Simulation summary

1. trigonal YSiBr [P-3m1], wavelength: 633, thickness: 10: DFT (PBE) chroma C* 9, share of sunlight that a flat surface absorbs 51 %, share of daylight that a film 10 nm thick passes 61 %, width of the hyperbolic range of photon energy 1.58 eV
2. cubic LiAu2Ga intermetallic [Fm-3m], wavelength: 633, thickness: 10: DFT (r2SCAN) chroma C* 14, share of sunlight that a flat surface absorbs 21 %, share of daylight that a film 10 nm thick passes 36 %, width of the hyperbolic range of photon energy 0.00 eV
3. tetragonal NbGeSb [P4/nmm], wavelength: 633, thickness: 10: DFT (r2SCAN) chroma C* 3, share of sunlight that a flat surface absorbs 51 %, share of daylight that a film 10 nm thick passes 18 %, width of the hyperbolic range of photon energy 0.00 eV
4. Y2HgZn3 [P6/mmm], wavelength: 633, thickness: 10: DFT (PBE) chroma C* 9, share of sunlight that a flat surface absorbs 41 %, transmittance of daylight through a film 10 nm thick 44 %, width of the hyperbolic range of photon energy 0.00 eV, contrast of the reflectance between polarisations at 633 nm 10 points
5. hexagonal LuPdPb intermetallic [P-62m], wavelength: 633, thickness: 10: DFT (PBE) chroma C* 4, share of sunlight that a flat surface absorbs 41 %, transmittance of daylight through a film 10 nm thick 24 %, width of the hyperbolic range of photon energy 0.00 eV, contrast of the reflectance between polarisations at 633 nm 6 points
6. trigonal CaAuZnP2 (calcium gold zinc phosphide) [P3m1], wavelength: 633, thickness: 10: DFT (PBEsol) chroma C* 3, share of sunlight that a flat surface absorbs 58 %, share of daylight that a film 10 nm thick passes 43 %, width of the hyperbolic range of photon energy 0.00 eV
7. Sr2Au9 [Pmmm], wavelength: 633, thickness: 10: DFT (PBEsol) chroma C* 9, share of sunlight that a flat surface absorbs 34 %, transmittance of daylight through a film 10 nm thick 40 %, width of the hyperbolic range of photon energy 0.00 eV, contrast of the reflectance between polarisations at 633 nm 28 points
8. HfIr2 [P63/mmc], wavelength: 450, thickness: 10: DFT (PBE) chroma C* 3, share of sunlight that a flat surface absorbs 36 %, transmittance of daylight through a film 10 nm thick 11 %, width of the hyperbolic range of photon energy 0.00 eV, contrast of the reflectance between polarisations at 450 nm 1 points
9. Ti2Ag2Al [I4/mmm]: DFT (r2SCAN) chroma C* 3, lightness L* 83, yellowness b* 1, least plasma energy over polarisations 2.61 eV, share of sunlight that a flat surface absorbs 38 %, plasmonic quality −ε1/ε2 at 300 nm 0.79
10. cubic CaCdIn6 intermetallic [Fm-3m], wavelength: 532, thickness: 10: DFT (PBEsol) chroma C* 4, share of sunlight that a flat surface absorbs 13 %, transmittance of daylight through a film 10 nm thick 21 %, width of the hyperbolic range of photon energy 0.00 eV, contrast of the reflectance between polarisations at 532 nm 0 points
11. orthorhombic VWP2 (vanadium tungsten phosphide) [Imm2], wavelength: 633, thickness: 10: DFT (PBEsol) chroma C* 6, share of sunlight that a flat surface absorbs 48 %, share of daylight that a film 10 nm thick passes 21 %, width of the hyperbolic range of photon energy 0.00 eV
12. Y2C [R-3m], wavelength: 633, thickness: 10: DFT (PBEsol) chroma C* 10, share of sunlight that a flat surface absorbs 59 %, transmittance of daylight through a film 10 nm thick 52 %, width of the hyperbolic range of photon energy 0.00 eV, contrast of the reflectance between polarisations at 633 nm 21 points, mean absorption of a small sphere in water from 400 to 700 nm 18.2 μm² per μm³
13. tetragonal Pd5InGe (palladium indium germanide) [P4/mmm], wavelength: 1550, thickness: 10: DFT (r2SCAN) chroma C* 3, share of sunlight that a flat surface absorbs 37 %, transmittance of daylight through a film 10 nm thick 21 %, width of the hyperbolic range of photon energy 0.00 eV, contrast of the reflectance between polarisations at 1550 nm 5 points
14. rhombohedral Ca2AuSiI [R3m], wavelength: 633, thickness: 10: DFT (r2SCAN) chroma C* 9, share of sunlight that a flat surface absorbs 67 %, transmittance of daylight through a film 10 nm thick 51 %, width of the hyperbolic range of photon energy 0.00 eV, contrast of the reflectance between polarisations at 633 nm 1 points
15. CsCl-type PdIn, wavelength: 800, thickness: 10: DFT (PBEsol) chroma C* 3, share of sunlight that a flat surface absorbs 32 %, share of daylight that a film 10 nm thick passes 41 %, width of the hyperbolic range of photon energy 0.00 eV
16. Ta2AlC MAX phase [P63/mmc], wavelength: 633, thickness: 10: r2SCAN+rVV10 chroma C* 5, share of sunlight that a flat surface absorbs 47 %, share of daylight that a film 10 nm thick passes 30 %, width of the hyperbolic range of photon energy 0.00 eV
17. trigonal MgPd2Sn2 intermetallic [P-3m1], wavelength: 633, thickness: 10: DFT (r2SCAN) chroma C* 4, share of sunlight that a flat surface absorbs 44 %, transmittance of daylight through a film 10 nm thick 19 %, width of the hyperbolic range of photon energy 0.00 eV, contrast of the reflectance between polarisations at 633 nm 5 points
18. rhombohedral MgPt4In4 intermetallic [R-3m], wavelength: 633, thickness: 10: DFT (PBE) chroma C* 14, share of sunlight that a flat surface absorbs 32 %, share of daylight that a film 10 nm thick passes 39 %, width of the hyperbolic range of photon energy 0.00 eV
19. Pt3Ga2Al3Si [Imm2], wavelength: 532, thickness: 10: DFT (PBEsol) chroma C* 33, share of sunlight that a flat surface absorbs 26 %, transmittance of daylight through a film 10 nm thick 56 %, contrast of the reflectance between polarisations at 532 nm 6 points
20. AcSbTe [P4/nmm], wavelength: 633, thickness: 10: r2SCAN+rVV10 chroma C* 20, share of sunlight that a flat surface absorbs 53 %, transmittance of daylight through a film 10 nm thick 72 %, width of the hyperbolic range of photon energy 1.47 eV, contrast of the reflectance between polarisations at 633 nm 11 points
21. cubic Pd2HgTl intermetallic [Fm-3m], wavelength: 633, thickness: 10: DFT (PBEsol) chroma C* 2, share of sunlight that a flat surface absorbs 35 %, share of daylight that a film 10 nm thick passes 37 %, width of the hyperbolic range of photon energy 0.00 eV
22. hexagonal ScCrC2 (scandium chromium carbide) [P6_3/mmc], wavelength: 633, thickness: 10: DFT (PBE) chroma C* 12, share of sunlight that a flat surface absorbs 44 %, transmittance of daylight through a film 10 nm thick 44 %, width of the hyperbolic range of photon energy 0.00 eV, contrast of the reflectance between polarisations at 633 nm 10 points
23. PaB12 [Fm-3m], wavelength: 633, thickness: 10: DFT (r2SCAN) chroma C* 6, share of sunlight that a flat surface absorbs 53 %, transmittance of daylight through a film 10 nm thick 42 %, width of the hyperbolic range of photon energy 0.00 eV, contrast of the reflectance between polarisations at 633 nm 0 points
24. trigonal InNb2NCl2 [P-3m1], wavelength: 633, thickness: 10: DFT (PBEsol) chroma C* 3, share of sunlight that a flat surface absorbs 42 %, share of daylight that a film 10 nm thick passes 51 %, width of the hyperbolic range of photon energy 0.88 eV
25. B2 rhodium silicide, wavelength: 633, thickness: 10: DFT (PBEsol) chroma C* 6, share of sunlight that a flat surface absorbs 39 %, share of daylight that a film 10 nm thick passes 38 %, width of the hyperbolic range of photon energy 0.00 eV
26. La4Zn3As8 [P-42m], wavelength: 633, thickness: 10: r2SCAN+rVV10 chroma C* 5, share of sunlight that a flat surface absorbs 54 %, transmittance of daylight through a film 10 nm thick 42 %, width of the hyperbolic range of photon energy 0.73 eV, contrast of the reflectance between polarisations at 633 nm 11 points
27. MgZnAl2 [Cmcm], wavelength: 532, thickness: 10: DFT (PBEsol) chroma C* 2, share of sunlight that a flat surface absorbs 20 %, transmittance of daylight through a film 10 nm thick 8 %, width of the hyperbolic range of photon energy 0.00 eV, contrast of the reflectance between polarisations at 532 nm 4 points
28. SrSi2 [P6/mmm], wavelength: 800, thickness: 10: DFT (PBE) chroma C* 19, share of sunlight that a flat surface absorbs 37 %, transmittance of daylight through a film 10 nm thick 61 %, width of the hyperbolic range of photon energy 0.01 eV, contrast of the reflectance between polarisations at 800 nm 30 points
29. monoclinic NaBaCd4As4 (sodium barium cadmium arsenide) [P2/m], wavelength: 1550, thickness: 10: DFT (r2SCAN) chroma C* 12, share of sunlight that a flat surface absorbs 69 %, transmittance of daylight through a film 10 nm thick 65 %, width of the hyperbolic range of photon energy 0.00 eV, contrast of the reflectance between polarisations at 1550 nm 10 points
30. orthorhombic BaIn6 intermetallic [Cmmm], wavelength: 633, thickness: 10: DFT (PBEsol) chroma C* 3, share of sunlight that a flat surface absorbs 24 %, transmittance of daylight through a film 10 nm thick 19 %, width of the hyperbolic range of photon energy 0.00 eV, contrast of the reflectance between polarisations at 633 nm 5 points
31. tetragonal ZrSnTe (zirconium tin telluride) [P4/nmm], wavelength: 633, thickness: 10: r2SCAN+rVV10 chroma C* 1, share of sunlight that a flat surface absorbs 52 %, transmittance of daylight through a film 10 nm thick 22 %, width of the hyperbolic range of photon energy 0.40 eV, contrast of the reflectance between polarisations at 633 nm 3 points
32. tetragonal CaScIr5P2 (calcium scandium iridium phosphide) [P4/mmm], wavelength: 450, thickness: 10: DFT (PBEsol) chroma C* 1, share of sunlight that a flat surface absorbs 44 %, transmittance of daylight through a film 10 nm thick 18 %, width of the hyperbolic range of photon energy 0.00 eV, contrast of the reflectance between polarisations at 450 nm 3 points